Calculated properties

formula; symmetry; system; theory; remark; anisotropic hf constant b(¹⁸¹Ta) (defined by A∥ = a + 2b) [MHz]
hafnium zirconate; Pc; complex formed by a Ta atom occupying a Hf lattice site and the H interstitial, polar orthorhombic phase, Hf and Zr in alternate (001) planes, charge -1, spin 1/2, about C1 symmetry, nucleus: Ta with 1 H at 1.82 Å and 7 O at 2.01 to 2.75 Å, part of the defect and with the most spin; HSE; "transition-metal guests' couplings missed their lab check; the orbital term is left out, and may be large; the isotropic part lacks core polarization; in a test radical the isotropic part was over 25% off the all-electron value"; 52.4